Relaxed structures from a DFT study of In on B's site at the B core of the 30° Shockley partial in BAs (F-43m)

They can include metastable forms and reference structures, such as a clean host or a free molecule. Learned potentials proposed many of the starting structures, and made any amorphous part.

The defect in the dipole's cell (As288B287In), relaxed in r2SCAN:
576
Lattice="18.0959 -16.6167 0.8433 17.1672 16.6167 -0.6945 0 0 13.5337" pbc="T T T"
As 10.56 7.938 -0.257
B 12.535 8.628 -0.162
B 24.256 8.642 -0.213
B 14.578 3.103 -0.056
As 14.529 5.174 -0.111
As 20.395 5.182 -0.095
B 16.484 5.865 -0.091
B 22.332 5.886 -0.139
As 16.467 7.936 -0.102
As 22.315 7.944 -0.149
B 18.421 8.625 -0.099
As 12.557 10.712 -0.137
As 18.429 10.696 -0.075
B 14.533 11.396 -0.079
B 20.379 11.385 -0.096
As 18.505 2.415 -0.022
B 20.439 3.114 -0.05
As 14.586 13.472 -0.009
As 20.406 13.455 -0.04
B 16.557 14.167 0.01
As 16.658 -0.352 0.087
B 12.798 0.331 0.077
B 18.586 0.343 0.065
As 20.64 -3.108 0.232
B 22.571 -2.415 0.249
As 10.905 -0.387 0.152
B 10.937 -2.471 0.255
As 24.711 -5.86 0.392
B 9.05 -5.3 0.4
As 9.052 -3.281 0.396
As 7.089 -5.933 0.497
B 26.731 -5.215 0.546
B 5.178 -2.473 0.608
As 26.897 -3.157 0.727
As 5.227 -0.372 0.742
B 3.344 0.352 0.828
B 28.822 -2.401 0.86
As 34.777 -0.355 0.972
B 32.859 0.352 1.02
As 3.546 2.434 1.008
B 5.551 3.109 1.084
As 28.872 -0.304 1.17
As 5.594 5.186 1.159
B 29.115 3.186 1.292
As 29.138 5.236 1.32
B 7.58 5.847 1.324
B 25.248 5.921 1.441
As 25.237 7.967 1.449
B 9.583 8.617 1.421
As 9.648 2.363 1.5
As 27.183 2.521 1.476
As 11.568 5.163 1.5
As 23.313 5.216 1.546
As 13.522 7.939 1.546
As 21.429 2.428 1.643
B 11.609 3.086 1.565
B 23.345 3.161 1.591
As 17.469 5.174 1.61
B 13.532 5.861 1.561
B 19.415 5.867 1.598
As 19.396 7.934 1.587
B 15.487 8.627 1.586
B 21.341 8.626 1.556
As 15.502 10.703 1.614
As 21.342 10.687 1.576
B 17.464 11.393 1.628
As 8.094 -0.564 1.747
As 25.41 -0.303 1.741
B 21.527 0.352 1.722
As 15.574 2.411 1.661
B 17.517 3.105 1.658
As 17.507 13.467 1.691
B 19.462 14.164 1.679
B 17.75 -13.474 1.845
As 13.745 -0.363 1.803
As 19.591 -0.347 1.76
B 9.904 0.312 1.81
B 15.674 0.341 1.77
As 15.792 -14.173 1.853
As 17.796 -11.403 1.907
B 19.758 -10.715 1.925
B 15.861 -7.946 1.946
As 15.843 -5.879 1.935
B 17.786 -5.186 1.926
As 11.91 -3.143 1.95
As 17.725 -3.115 1.884
B 13.833 -2.433 1.886
B 19.655 -2.42 1.888
B 13.912 -10.697 1.957
As 13.916 -8.636 1.976
As 19.775 -8.64 1.951
B 21.74 -7.954 1.995
As 21.732 -5.875 1.977
B 11.943 -5.209 1.99
B 23.697 -5.182 2.045
As 23.671 -3.103 1.967
As 25.698 -8.672 2.148
B 10.021 -7.975 2.077
As 10.013 -5.928 2.085
B 8.069 -2.569 2.078
B 25.648 -2.38 2.114
B 6.118 -5.251 2.213
As 6.131 -3.2 2.25
B 27.175 0.566 2.17
As 27.706 -5.921 2.257
B 29.688 -5.213 2.399
B 6.347 0.316 2.411
As 29.782 -3.129 2.507
As 2.386 -0.36 2.503
B 31.756 -2.446 2.556
B 0.469 0.35 2.551
As 31.915 -0.355 2.704
B 30.038 0.351 2.782
As 6.555 2.383 2.769
As 30.083 2.455 2.925
B 28.166 5.924 3.032
B 8.578 3.024 3.096
B 26.208 3.287 3.128
As 8.58 5.131 3.062
As 26.205 5.292 3.126
As 10.566 7.923 3.136
B 10.562 5.833 3.163
B 22.336 5.889 3.246
As 22.317 7.947 3.237
B 12.538 8.624 3.229
B 24.263 8.634 3.169
As 12.62 2.396 3.305
As 24.323 2.463 3.269
B 14.572 3.1 3.329
B 20.445 3.111 3.332
As 14.526 5.171 3.272
As 20.4 5.181 3.288
B 16.482 5.863 3.292
As 16.468 7.935 3.28
B 18.422 8.626 3.283
As 12.56 10.708 3.257
As 18.433 10.698 3.307
B 14.535 11.394 3.313
B 20.385 11.39 3.285
As 20.423 13.461 3.338
As 22.476 -0.338 3.449
B 18.608 0.345 3.444
B 24.361 0.367 3.376
As 18.51 2.416 3.361
As 14.598 13.472 3.392
B 16.561 14.167 3.407
As 18.703 -14.176 3.525
As 16.675 -0.351 3.467
B 12.739 0.329 3.48
B 14.85 -13.463 3.573
B 20.678 -13.478 3.55
As 14.88 -11.395 3.628
As 20.732 -11.405 3.618
B 16.829 -10.706 3.609
As 16.839 -8.636 3.633
B 18.793 -7.947 3.638
As 18.778 -5.876 3.625
B 14.863 -5.19 3.627
B 20.733 -5.186 3.647
As 14.815 -3.122 3.583
As 20.686 -3.114 3.588
B 10.922 -2.459 3.643
B 16.745 -2.423 3.558
B 22.639 -2.409 3.608
As 10.807 -0.394 3.556
B 22.709 -10.726 3.681
As 11.001 -8.649 3.743
As 22.732 -8.643 3.703
B 12.941 -7.95 3.679
As 12.926 -5.889 3.671
B 24.708 -7.959 3.803
As 24.715 -5.862 3.771
B 9.025 -5.235 3.789
As 9.012 -3.17 3.789
As 7.087 -5.928 3.881
B 26.696 -5.154 3.872
As 26.706 -3.038 3.859
B 5.209 -2.476 3.987
B 27.232 0.563 3.995
As 5.343 -0.391 4.1
B 28.756 -2.393 4.157
B 3.416 0.343 4.182
As 34.757 -0.354 4.384
As 28.993 -0.316 4.421
B 32.837 0.354 4.435
As 3.56 2.429 4.382
B 5.558 3.104 4.456
As 5.599 5.185 4.537
B 29.134 3.195 4.641
As 27.212 2.517 4.707
As 29.144 5.24 4.693
B 7.584 5.848 4.705
B 25.246 5.922 4.847
As 25.236 7.968 4.849
B 9.573 8.647 4.785
As 9.622 2.351 4.891
As 11.565 5.147 4.885
As 23.315 5.203 4.926
B 13.531 5.853 4.946
As 13.525 7.931 4.93
B 21.338 8.63 4.938
As 25.524 -0.279 5.004
As 15.575 2.412 5.041
As 21.427 2.424 5.031
B 11.598 3.071 4.952
B 17.517 3.106 5.039
B 23.35 3.135 4.964
As 17.469 5.175 4.992
B 19.414 5.868 4.978
As 19.395 7.934 4.969
B 15.49 8.622 4.97
As 15.509 10.696 4.996
As 21.338 10.687 4.961
B 17.47 11.391 5.01
B 15.682 0.342 5.138
B 21.511 0.35 5.129
As 17.525 13.465 5.07
B 19.477 14.163 5.057
As 15.788 -14.171 5.245
B 17.748 -13.472 5.234
As 13.761 -0.362 5.167
As 19.585 -0.348 5.16
B 9.796 0.299 5.247
As 17.795 -11.4 5.292
B 13.916 -10.693 5.336
B 19.758 -10.71 5.31
As 19.777 -8.635 5.334
B 15.863 -7.943 5.329
As 15.846 -5.877 5.318
B 17.791 -5.185 5.307
As 11.91 -3.144 5.325
As 17.742 -3.114 5.258
As 23.678 -3.082 5.347
B 13.83 -2.433 5.263
B 19.687 -2.421 5.256
As 13.919 -8.633 5.358
B 10.021 -7.978 5.448
B 21.744 -7.948 5.378
As 10.014 -5.931 5.447
As 21.738 -5.867 5.359
B 11.943 -5.21 5.367
B 23.706 -5.168 5.422
B 25.647 -2.346 5.41
As 25.698 -8.668 5.528
B 8.043 -2.562 5.546
As 27.683 -5.866 5.609
B 6.112 -5.255 5.6
As 6.116 -3.208 5.65
B 29.667 -5.193 5.777
As 29.71 -3.103 5.861
B 31.71 -2.433 5.926
As 8.034 -0.559 5.912
As 2.42 -0.36 5.864
B 6.233 0.334 5.852
B 0.503 0.352 5.917
As 31.814 -0.34 6.113
B 29.864 0.387 6.2
As 6.529 2.395 6.163
As 30.035 2.47 6.314
As 8.575 5.133 6.446
B 28.172 5.915 6.413
B 8.567 3.029 6.483
B 26.264 3.132 6.494
As 26.238 5.211 6.498
B 10.559 5.835 6.535
As 10.565 7.924 6.5
As 24.343 2.454 6.641
B 22.329 5.892 6.617
As 22.314 7.948 6.613
B 12.536 8.625 6.602
B 24.255 8.645 6.55
As 12.558 10.711 6.625
B 24.511 0.39 6.726
As 12.63 2.398 6.687
As 18.503 2.415 6.742
B 14.578 3.102 6.711
B 20.436 3.114 6.712
As 14.529 5.173 6.657
As 20.394 5.183 6.669
B 16.484 5.864 6.677
As 16.469 7.935 6.666
B 18.422 8.625 6.668
As 18.431 10.696 6.693
B 14.536 11.395 6.685
B 20.38 11.386 6.672
As 14.602 13.472 6.747
As 20.409 13.456 6.728
As 22.556 -0.334 6.814
B 12.798 0.33 6.844
B 18.584 0.344 6.827
B 16.568 14.167 6.771
As 18.715 -14.175 6.904
B 20.688 -13.479 6.928
B 16.741 -2.424 6.931
As 10.904 -0.387 6.919
As 16.656 -0.352 6.85
B 14.828 -13.468 6.96
As 14.871 -11.397 7.012
As 20.736 -11.406 6.997
B 16.825 -10.708 6.993
As 16.839 -8.636 7.016
B 18.794 -7.946 7.021
As 18.781 -5.874 7.007
B 14.859 -5.19 7.008
B 20.737 -5.182 7.028
As 14.811 -3.121 6.96
As 20.691 -3.107 6.968
B 10.936 -2.471 7.023
B 22.648 -2.405 6.99
B 22.712 -10.728 7.062
As 10.996 -8.646 7.125
As 22.733 -8.643 7.085
B 12.938 -7.951 7.062
As 12.921 -5.889 7.053
B 24.708 -7.957 7.184
As 24.711 -5.858 7.151
B 9.05 -5.299 7.166
B 26.686 -5.14 7.246
As 9.051 -3.28 7.163
As 26.687 -3.015 7.167
As 7.089 -5.931 7.263
B 5.18 -2.472 7.376
B 28.723 -2.369 7.549
As 5.228 -0.371 7.51
B 3.346 0.352 7.596
As 34.78 -0.354 7.739
B 32.863 0.356 7.787
As 3.547 2.434 7.775
As 28.861 -0.285 7.923
B 5.552 3.109 7.85
As 5.594 5.186 7.925
B 29.117 3.195 8.055
As 29.139 5.242 8.085
B 7.58 5.849 8.089
B 9.581 8.625 8.149
As 27.179 2.547 8.23
B 25.246 5.928 8.199
As 25.236 7.971 8.211
As 9.649 2.363 8.268
B 11.609 3.086 8.333
B 23.34 3.168 8.32
As 11.568 5.163 8.266
As 23.311 5.221 8.291
B 13.532 5.861 8.328
As 13.522 7.939 8.312
B 21.342 8.626 8.322
As 21.343 10.687 8.343
As 15.574 2.411 8.428
As 21.425 2.43 8.401
B 17.517 3.105 8.424
As 17.47 5.174 8.377
B 19.415 5.867 8.363
As 19.397 7.934 8.354
B 15.487 8.627 8.353
As 15.502 10.703 8.379
B 17.464 11.393 8.395
B 19.463 14.163 8.446
As 8.094 -0.564 8.514
As 19.586 -0.346 8.518
As 25.4 -0.274 8.505
B 15.674 0.341 8.535
B 21.517 0.355 8.483
As 17.508 13.467 8.456
As 15.795 -14.17 8.619
B 17.752 -13.473 8.611
As 17.728 -3.115 8.629
B 19.659 -2.42 8.619
As 13.745 -0.363 8.57
B 9.904 0.312 8.577
As 17.797 -11.401 8.673
B 13.914 -10.694 8.722
B 19.759 -10.713 8.691
As 13.917 -8.633 8.741
As 19.776 -8.639 8.716
B 15.862 -7.944 8.711
As 15.844 -5.878 8.699
As 21.732 -5.873 8.741
B 17.787 -5.186 8.686
As 11.91 -3.142 8.716
As 23.66 -3.093 8.733
B 13.833 -2.433 8.652
B 25.621 -2.351 8.743
B 10.021 -7.974 8.841
B 21.741 -7.952 8.76
B 11.943 -5.208 8.756
B 23.697 -5.175 8.804
B 8.069 -2.569 8.846
As 25.697 -8.67 8.909
As 10.014 -5.927 8.85
B 27.174 0.606 8.916
As 27.697 -5.907 8.966
B 6.118 -5.251 8.98
As 6.131 -3.2 9.018
B 29.679 -5.201 9.147
As 29.769 -3.112 9.206
B 6.348 0.317 9.179
B 31.753 -2.442 9.283
As 2.387 -0.36 9.27
B 0.469 0.35 9.318
As 31.91 -0.354 9.463
B 30.031 0.355 9.546
As 6.555 2.385 9.536
As 30.083 2.463 9.689
As 8.579 5.135 9.828
B 28.169 5.933 9.798
B 8.578 3.026 9.863
B 26.202 3.313 9.882
As 26.203 5.311 9.888
B 10.558 5.845 9.923
As 10.56 7.94 9.889
B 24.264 8.632 9.936
As 24.298 2.517 10.001
As 14.526 5.173 10.04
B 22.338 5.885 10.006
As 16.467 7.936 10.048
As 22.319 7.944 10
B 12.534 8.631 9.989
As 12.553 10.717 10.012
B 24.312 0.454 10.083
As 12.62 2.398 10.073
As 18.511 2.416 10.126
B 14.573 3.1 10.096
B 20.445 3.113 10.096
As 20.4 5.181 10.053
B 16.482 5.864 10.06
B 18.422 8.626 10.05
As 18.432 10.698 10.074
B 14.529 11.398 10.074
B 20.385 11.388 10.053
As 14.581 13.474 10.143
As 20.421 13.46 10.107
As 16.675 -0.351 10.232
As 22.457 -0.327 10.21
B 12.74 0.331 10.248
B 18.606 0.345 10.208
B 16.55 14.167 10.168
As 18.702 -14.177 10.292
B 14.851 -13.461 10.338
B 20.678 -13.479 10.317
As 14.82 -3.121 10.345
As 20.637 -3.114 10.326
As 26.865 -3.132 10.325
B 16.752 -2.422 10.316
B 22.561 -2.411 10.339
As 10.808 -0.394 10.324
As 14.88 -11.392 10.393
As 20.73 -11.408 10.384
B 16.829 -10.707 10.375
B 22.708 -10.729 10.446
As 16.837 -8.637 10.398
B 18.789 -7.952 10.403
B 12.944 -7.946 10.445
As 12.928 -5.886 10.436
As 18.771 -5.88 10.389
B 14.865 -5.188 10.392
B 20.722 -5.193 10.409
B 10.924 -2.458 10.41
As 11.003 -8.642 10.508
As 22.728 -8.647 10.469
As 24.707 -5.859 10.531
B 24.705 -7.956 10.566
As 7.088 -5.929 10.648
B 9.026 -5.236 10.557
B 26.713 -5.192 10.594
As 9.014 -3.17 10.556
B 27.257 0.662 10.723
B 5.208 -2.477 10.756
B 28.802 -2.398 10.874
As 5.343 -0.391 10.867
B 3.416 0.343 10.95
As 34.753 -0.355 11.149
As 3.559 2.428 11.15
As 28.97 -0.312 11.178
B 32.831 0.351 11.199
B 5.558 3.104 11.223
As 5.599 5.185 11.303
B 29.156 3.23 11.407
As 27.24 2.58 11.461
As 29.157 5.263 11.46
B 7.583 5.851 11.471
B 9.572 8.653 11.548
B 25.247 5.924 11.617
As 25.237 7.969 11.618
As 25.484 0.041 11.685
As 9.622 2.353 11.657
B 11.596 3.077 11.718
B 23.345 3.148 11.731
As 11.561 5.158 11.651
As 23.313 5.211 11.695
B 13.529 5.858 11.712
B 19.416 5.867 11.746
As 13.52 7.936 11.695
As 19.395 7.933 11.737
B 15.486 8.625 11.736
B 21.34 8.624 11.706
As 21.339 10.684 11.728
As 15.577 2.412 11.808
As 21.424 2.429 11.799
B 17.519 3.105 11.806
As 17.47 5.175 11.759
As 15.503 10.701 11.761
B 17.466 11.391 11.777
As 17.512 13.465 11.837
B 19.469 14.162 11.824
As 13.763 -0.362 11.934
As 19.579 -0.346 11.926
B 15.685 0.341 11.906
B 21.501 0.357 11.894
As 15.783 -14.175 12.011
B 17.742 -13.477 12.001
As 17.736 -3.113 12.025
B 13.837 -2.433 12.03
B 19.673 -2.419 12.022
B 9.796 0.3 12.014
As 17.789 -11.408 12.058
B 13.925 -10.68 12.103
B 19.749 -10.723 12.076
As 19.762 -8.655 12.101
As 13.923 -8.625 12.125
B 21.719 -7.981 12.145
B 15.866 -7.939 12.096
As 15.846 -5.874 12.085
As 21.702 -5.918 12.127
B 11.945 -5.21 12.135
B 17.79 -5.184 12.074
As 23.389 -3.183 12.094
As 11.914 -3.144 12.092
B 10.022 -7.977 12.216
As 10.016 -5.93 12.215
B 23.647 -5.228 12.184
As 25.697 -8.664 12.293
B 8.043 -2.562 12.313
In 25.69 -2.321 12.289
As 27.689 -5.863 12.376
B 6.113 -5.257 12.368
As 6.117 -3.209 12.417
B 29.672 -5.194 12.541
As 29.713 -3.109 12.624
As 2.417 -0.361 12.63
B 6.233 0.335 12.619
B 31.705 -2.436 12.689
As 8.034 -0.559 12.678
B 0.5 0.35 12.683
As 31.807 -0.343 12.876
As 6.529 2.396 12.93
B 29.853 0.378 12.963
As 30.029 2.467 13.08
B 8.567 3.031 13.25
As 8.575 5.136 13.213
B 28.175 5.919 13.182
B 26.269 3.133 13.27
As 26.241 5.213 13.272
B 10.556 5.844 13.306
As 24.328 2.491 13.437
B 24.488 0.449 13.502
As 12.63 2.399 13.452
As 22.547 -0.333 13.574
As 18.712 -14.177 13.671
B 14.825 -13.472 13.727
B 20.686 -13.481 13.695
As 14.814 -3.121 13.731
B 16.746 -2.423 13.705
As 14.87 -11.398 13.779
As 20.733 -11.409 13.765
B 16.823 -10.711 13.761
B 22.711 -10.732 13.83
As 16.835 -8.639 13.784
B 18.788 -7.952 13.789
B 12.94 -7.949 13.83
As 12.922 -5.888 13.822
As 18.773 -5.879 13.778
B 14.861 -5.189 13.777
B 20.726 -5.19 13.801
As 10.997 -8.644 13.894
As 22.729 -8.649 13.853
B 24.707 -7.958 13.952
